Calculated properties

formula & case & theory & remark & free-surface segregation energy from an interstitial site in bulk CuAl2 (negative if bound) (solute on the TaN fracture surface) [eV] \\
\hline
O interstitial at the coincidence-site interface between θ-CuAl$_{2}$(001) (Al-terminated) and WC-type TaN(0001) (N-terminated) & A = 1.08 nm² per solute, coincidence lattice of 3:15 surface meshes, azimuthal rotation 15°, TaN strained by 0.1% and -3.7% & r2SCAN & not checked against measurements; an idealized interface, with no sites tried inside the TaN; the fracture surfaces are metastable; the host has moments that may be an artifact; the conductor would break within itself first & 0.73 \\